DFT results

When LaRhZn in P-62m is calculated with r²SCAN, the R(450 nm) is 53 %, the R(550 nm) is 58 %, the R(633 nm) is 53 % and the R(650 nm) is 54 %.
We ran r²SCAN on monoclinic Zr3Cu4Ga2 in C2/m, monoclinic and found that its R(450 nm) is 44 %, its R(550 nm) is 47 %, its R(633 nm) is 52 % and its R(650 nm) is 53 %.
We ran r²SCAN on orthorhombic HfZr2NiRu2Al3 in Amm2, orthorhombic and found that its R(450 nm) is 53 %, its R(550 nm) is 54 %, its R(633 nm) is 56 % and its R(650 nm) is 56 %.
When hexagonal Ir2ZnB in P63/mmc, hexagonal is calculated with r²SCAN, the R(450 nm) is 54 %, the R(550 nm) is 63 %, the R(633 nm) is 57 % and the R(650 nm) is 54 %.